AgAsTeO6 (P-31c)
functional: HSE06
electronic dielectric constant: 3.62
index of refraction (n): 1.90
birefringence Δn: 0.191
reflectivity below the band gap: 0.097
α_el: 12.9 Å³ per formula unit

CaMg2Ga2N4 (Cm), 600 K
functional: r²SCAN
frequency ω at which the normalized cumulative κ_L reaches 50%: 84 cm^-1
frequency ω at which the normalized cumulative κ_L reaches 90%: 280 cm^-1